Calculated properties

Within r2SCAN meta-GGA, a (11-20)-oriented surface of Zr2Ga (P6_3/mmc, No. 194) (d_slab = 9.6 Å) is found to have a DOS near E_F (about ±0.2 eV) of 1.022 states/eV per atom.
Within DFT (PBEsol), Yb6O6Se2S (P-31m, No. 162) is found to have a ν_VRH of 0.265, a v_L (polycrystal) of 4.987 km s⁻¹, a transverse wave speed c_T in a polycrystalline solid of 2.822 km s⁻¹ and an elastic Debye temperature θ_D of 374.0 K.
Within SOGGA, a (110)-oriented surface of Cu2HfS3 (C2/m, No. 12) (d_slab = 10.8 Å) (remark: doubtful: it includes the strain energy of another functional's geometry) is found to have a surface formation energy of 0.7 J m-2.
A (110)-oriented surface of CoV (Pm-3m, No. 221) (d_slab = 6.1 Å) was studied in N12 (remark: doubtful: it includes the strain energy of another functional's geometry), where its surface formation energy equals 2.5 J m-2.